Simulation summary

r²SCAN with a full core hole run on amorphous ternary oxide containing gallium and zinc in a mole ratio of 1 to 1, O atom (neighbours Ga at 1.87 Å (which has 4 O), Zn at 1.90 Å (3 O), Zn at 1.97 Å (4 O), Zn at 2.15 Å (4 O); 2.75 Å from the defect) at an O vacancy (charge +2; the missing O was bonded to 4 Zn; nearest metals Zn at 2.3 Å, Zn at 2.5 Å, Zn at 2.7 Å, Zn at 2.7 Å and Ga at 3.3 Å) (remark: such values missed their lab check; a learned potential made the glass) finished: shift of the onset of the O K-edge absorption (relative to the same atom without the defect) = 0.06 eV, shift of the centroid of the O K-edge absorption (relative to the same atom without the defect) = 0.12 eV
r²SCAN with half a core hole run on amorphous indium gallium zinc oxide with an atomic ratio of In:Ga:Zn = 1:4:1, O atom (of a hydroxyl; neighbours Ga at 1.85 Å (which has 4 O), In at 2.22 Å (6 O); H at 0.969 Å; 0.97 Å from the defect) at interstitial H (charge +1; as a hydroxyl; nearest metals Ga at 2.5 Å, In at 2.7 Å, Ga at 2.8 Å, In at 3.1 Å and Ga at 3.2 Å) (remark: such values missed their lab check; a learned potential made the glass) finished: shift of the onset of the O K-edge absorption (relative to the same atom without the defect) = 2.33 eV, shift of the centroid of the O K-edge absorption (relative to the same atom without the defect) = 1.34 eV
LAK with a full core hole on r²SCAN geometries run on low-density amorphous InGaZnO4 (4.75 g/cm³), O atom (of a hydroxyl; neighbours Ga at 1.81 Å (which has 4 O), Zn at 1.98 Å (4 O); H at 0.966 Å; 0.97 Å from the defect) at interstitial H (charge +1; as a hydroxyl; nearest metals Ga at 2.4 Å, Zn at 2.6 Å, Ga at 3.2 Å, In at 3.2 Å and Ga at 3.4 Å) (remark: such values missed their lab check; a learned potential made the glass; includes a lasting rearrangement of the glass) finished: shift of the onset of the O K-edge absorption (relative to the same atom without the defect) = 2.20 eV, shift of the centroid of the O K-edge absorption (relative to the same atom without the defect) = 0.93 eV
r²SCAN with a full core hole run on amorphous ternary oxide containing indium and gallium in a mole ratio of 1 to 1, O atom (of a hydroxyl; neighbours In at 2.18 Å (which has 5 O), In at 2.18 Å (6 O), In at 2.39 Å (6 O); H at 0.976 Å; 0.98 Å from the defect) at interstitial H (charge +1; as a hydroxyl; nearest metals In at 2.5 Å, In at 2.6 Å, In at 2.7 Å, Ga at 2.8 Å and Ga at 2.8 Å) (remark: such values missed their lab check; a learned potential made the glass; includes a lasting rearrangement of the glass) finished: shift of the onset of the O K-edge absorption (relative to the same atom without the defect) = 2.34 eV, shift of the centroid of the O K-edge absorption (relative to the same atom without the defect) = 1.02 eV
r²SCAN with a full core hole run on amorphous ternary oxide containing indium and gallium in a mole ratio of 2 to 1, hydroxyl's O at interstitial H (charge +1) (remark: such values missed their lab check; a learned potential made the glass; some sites include a lasting rearrangement of the glass) finished: shift of the onset of the O K-edge absorption (relative to the same atom without the defect, mean over 33 sites) = 1.76 eV, shift of the onset of the O K-edge absorption (relative to the same atom without the defect, lowest of 33 sites) = 1.06 eV, shift of the onset of the O K-edge absorption (relative to the same atom without the defect, highest of 33 sites) = 2.39 eV, scatter (1σ) of the shift of the onset of the O K-edge absorption (over 33 sites) = 0.33 eV, shift of the onset of the O K-edge absorption (relative to the same atom without the defect, mean over the 7 sites where it's bonded to 2 In) = 1.42 eV, shift of the onset of the O K-edge absorption (relative to the same atom without the defect, mean over the 4 sites where it's bonded to 2 In and 1 Ga) = 1.99 eV
LAK with a full core hole on r²SCAN geometries run on amorphous ternary oxide containing indium and zinc in a mole ratio of 1 to 2, O atom (neighbours Zn at 1.92 Å (which has 4 O), Zn at 1.94 Å (3 O), Zn at 2.05 Å (4 O), In at 2.14 Å (6 O); 2.52 Å from the defect) at an O vacancy (charge 0; the missing O was bonded to 2 In and 2 Zn; nearest metals Zn at 1.7 Å, In at 1.8 Å, In at 2.1 Å, Zn at 2.9 Å and Zn at 3.5 Å) (remark: such values missed their lab check; a learned potential made the glass; it may ionize in a larger cell) finished: shift of the onset of the O K-edge absorption (relative to the same atom without the defect) = -0.26 eV, shift of the centroid of the O K-edge absorption (relative to the same atom without the defect) = -0.23 eV
r²SCAN with a full core hole run on amorphous ternary oxide containing gallium and zinc in a mole ratio of 2 to 1, O atom (neighbours Ga at 1.87 Å (which has 4 O), Ga at 1.87 Å (4 O), Zn at 1.92 Å (4 O); 3.9 Å from the defect) at an O vacancy (charge 0; the missing O was bonded to 3 Ga; nearest metals Ga at 1.4 Å, Ga at 2.2 Å, Ga at 2.8 Å, Zn at 3.3 Å and Ga at 3.3 Å) (remark: such values missed their lab check; a learned potential made the glass) finished: shift of the onset of the O K-edge absorption (relative to the same atom without the defect) = 0.50 eV, shift of the centroid of the O K-edge absorption (relative to the same atom without the defect) = 0.01 eV
r²SCAN with a full core hole run on amorphous indium gallium zinc oxide with an atomic ratio of In:Ga:Zn = 3:2:1, O atom (of a hydroxyl; neighbours Zn at 1.93 Å (which has 4 O), Zn at 1.94 Å (4 O); H at 0.983 Å; 0.98 Å from the defect) at interstitial H (charge +1; as a hydroxyl; nearest metals Zn at 2.4 Å, Ga at 2.5 Å, Zn at 2.5 Å, In at 2.9 Å and In at 3.1 Å) (remark: such values missed their lab check; a learned potential made the glass) finished: shift of the onset of the O K-edge absorption (relative to the same atom without the defect) = 1.27 eV, shift of the centroid of the O K-edge absorption (relative to the same atom without the defect) = 0.88 eV
r²SCAN with a full core hole run on amorphous In-Ga-Zn oxide (In:Ga:Zn = 2:3:1), O atom (of a hydroxyl; neighbours Ga at 2.01 Å (which has 5 O), In at 2.18 Å (6 O), In at 2.38 Å (6 O); H at 0.972 Å; 0.97 Å from the defect) at interstitial H (charge +1; as a hydroxyl; nearest metals Ga at 2.5 Å, In at 2.6 Å, In at 2.8 Å, In at 2.8 Å and In at 3.1 Å) (remark: such values missed their lab check; a learned potential made the glass) finished: shift of the onset of the O K-edge absorption (relative to the same atom without the defect) = 2.19 eV, shift of the centroid of the O K-edge absorption (relative to the same atom without the defect) = 0.86 eV
r²SCAN with a full core hole run on amorphous In-Zn oxide (In:Zn = 2:1), O atom (neighbours Zn at 1.91 Å (which has 5 O), Zn at 1.92 Å (4 O), In at 2.24 Å (4 O); 3.1 Å from the defect) at an O vacancy (charge 0; the missing O was bonded to 3 In; nearest metals In at 1.3 Å, In at 1.7 Å, In at 3.4 Å, Zn at 3.5 Å and In at 3.5 Å) (remark: such values missed their lab check; a learned potential made the glass; the structure isn't a minimum in HSE06; it may ionize in a larger cell; includes a lasting rearrangement of the glass) finished: shift of the onset of the O K-edge absorption (relative to the same atom without the defect) = -0.37 eV, shift of the centroid of the O K-edge absorption (relative to the same atom without the defect) = 0.03 eV
LAK with a full core hole on r²SCAN geometries run on amorphous Ga2O3, O atom (neighbours Ga at 1.77 Å (which has 4 O), Ga at 1.78 Å (4 O); 1.89 Å from the defect) at an O vacancy (charge +2; the missing O was bonded to 3 Ga; nearest metals Ga at 2.4 Å, Ga at 2.7 Å, Ga at 2.8 Å, Ga at 3.0 Å and Ga at 3.0 Å) (remark: such values missed their lab check; a learned potential made the glass) finished: shift of the onset of the O K-edge absorption (relative to the same atom without the defect) = -0.68 eV, shift of the centroid of the O K-edge absorption (relative to the same atom without the defect) = -0.12 eV
r²SCAN with a full core hole run on amorphous ternary oxide containing indium and gallium in a mole ratio of 1 to 2, O atom (neighbours Ga at 1.81 Å (which has 4 O), Ga at 1.89 Å (6 O), In at 2.03 Å (5 O); 2.52 Å from the defect) at an O vacancy (charge 0; the missing O was bonded to 2 In and 2 Ga; nearest metals Ga at 1.8 Å, In at 1.8 Å, Ga at 2.2 Å, In at 2.8 Å and Ga at 3.5 Å) (remark: such values missed their lab check; a learned potential made the glass; includes a lasting rearrangement of the glass) finished: shift of the onset of the O K-edge absorption (relative to the same atom without the defect) = 0.05 eV, shift of the centroid of the O K-edge absorption (relative to the same atom without the defect) = -0.07 eV
r²SCAN with a full core hole run on amorphous ternary oxide containing gallium and zinc in a mole ratio of 5 to 1, O atom (neighbours Ga at 1.77 Å (which has 4 O), Ga at 1.79 Å (4 O); 2.09 Å from the defect) at an O vacancy (charge +2; the missing O was bonded to 3 Ga; nearest metals Ga at 1.6 Å, Ga at 2.2 Å, Ga at 2.6 Å, Ga at 3.3 Å and Ga at 3.4 Å) (remark: such values missed their lab check; a learned potential made the glass; includes a lasting rearrangement of the glass) finished: shift of the onset of the O K-edge absorption (relative to the same atom without the defect) = -1.40 eV, shift of the centroid of the O K-edge absorption (relative to the same atom without the defect) = -0.29 eV
r²SCAN with half a core hole run on amorphous indium gallium zinc oxide with an atomic ratio of In:Ga:Zn = 1:1:4, O atom (neighbours Zn at 1.99 Å (which has 4 O), Zn at 2.07 Å (3 O), In at 2.11 Å (5 O), In at 2.22 Å (6 O); 3.22 Å from the defect) at an O vacancy (charge 0; the missing O was bonded to 4 Zn; nearest metals Zn at 1.6 Å, Zn at 1.7 Å, Zn at 1.8 Å, Zn at 1.8 Å and Ga at 3.5 Å) (remark: such values missed their lab check; a learned potential made the glass) finished: shift of the onset of the O K-edge absorption (relative to the same atom without the defect) = -0.14 eV, shift of the centroid of the O K-edge absorption (relative to the same atom without the defect) = 0.07 eV
r²SCAN with half a core hole run on amorphous ternary oxide containing indium and gallium in a mole ratio of 1 to 5, O atom (of a hydroxyl; neighbours Ga at 2.19 Å (which has 6 O), In at 2.25 Å (5 O), In at 2.31 Å (6 O); H at 0.971 Å; 0.97 Å from the defect) at interstitial H (charge +1; as a hydroxyl; nearest metals Ga at 2.5 Å, In at 2.6 Å, Ga at 2.6 Å, In at 2.6 Å and Ga at 2.7 Å) (remark: such values missed their lab check; a learned potential made the glass) finished: shift of the onset of the O K-edge absorption (relative to the same atom without the defect) = 2.21 eV, shift of the centroid of the O K-edge absorption (relative to the same atom without the defect) = 1.15 eV